We ran DD-PBE0 on HSE06 geometries on interstitial H next to interstitial O in zinc-blende SiGe (F-43m) (an ordered alloy, charge 0, spin 1/2, about Cs symmetry) (remark: this charge is never the stable one) and found that its net spin on all the Ge atoms is 0.63 electrons, its net spin on all the H atoms is 0.01 electrons, its net spin on all the O atoms is 0.04 electrons and its net spin on all the Si atoms is 0.32 electrons.
We ran r2SCAN on HSE06 geometries on a vacancy of Ge in α-quartz GeO2 (P3121) (charge -1, spin 1/2, about C1 symmetry) (remark: this charge is never the stable one) and found that its net spin on all the Ge atoms is -0.01 electrons and its net spin on all the O atoms is 1.01 electrons.